First-principles data

- KTlUO4 (space group I4mm): r2SCAN + SOC band gap E_g including spin-orbit coupling (r2SCAN) 1.55 eV
- Pb2Pt3O8 (space group C2/m): r2SCAN+rVV10 shifted to the HSE06 gap refractive index n_b at 589 nm 2.72, refractive index at 589 nm in a direction 12° from the a axis 2.73, 589 nm refractive index for polarization 32° off the c-axis 2.99
- Na2SrCeBr8 (space group P2/m): r2SCAN+rVV10 ΔE_f -1.9 eV/atom
- Tl8SI3Cl3 (space group R-3m): r2SCAN+rVV10 modulus of the iodine nuclear quadrupole coupling e²Qq/h 168 MHz, maximum iodine nuclear quadrupole resonance (NQR) frequency 49.5 MHz, EFG V_zz (Cl) -1.90 ×10²¹ V/m², EFG asymmetry (Cl) 0.76, modulus of the chlorine nuclear quadrupole coupling e²Qq/h 3.75 MHz, maximum chlorine nuclear quadrupole resonance (NQR) frequency 2.05 MHz
- Ba2HgAsP (space group Cmc21): r2SCAN+rVV10 CBM effective mass 0.20 m0
- Zn2GaAl6 (space group C2/m): r2SCAN EFG V_zz (Zn) -2.32 ×10²¹ V/m², EFG asymmetry (Zn) 0.15, modulus of the zinc nuclear quadrupole coupling e²Qq/h 6.86 MHz, maximum zinc nuclear quadrupole resonance (NQR) frequency 2.05 MHz, EFG V_zz (Ga) -6.77 ×10²¹ V/m², EFG asymmetry (Ga) 0.67
- AuTi5N4 (space group R-3m): r2SCAN DOS(E_F) (with SOC) 0.62 per eV per atom
- ZrN2I4 (space group P-1): r2SCAN+rVV10 ΔE_hull 53 meV atom⁻¹, cohesive energy per atom 3.77 eV/atom, mass density 4.23 g cm⁻³, formation energy E_f calculated with spin–orbit coupling (SOC) -0.707 eV/atom
- BiGaO3 (space group R-3): r2SCAN+rVV10 shifted to the HSE06 gap refractive index for 589 nm light polarised normal to the c axis 2.22, n (E ∥ c, λ = 589 nm) 2.11
- RuIrCuSi (space group F-43m): r2SCAN λ at the reflectance dip 540 nm, reflectance at the dip 44 %
- alpha-Mg3Sb2: r2SCAN+rVV10 effective mass of conduction electrons within the a–b plane 0.28 m0, electron effective mass m_e* along the c direction 0.22 m0
- Ta5W2 (space group R-3m): r2SCAN worst-axis resistivity scaling figure of merit ρ_0 × λ 8.73 ×10⁻¹⁶ Ω m²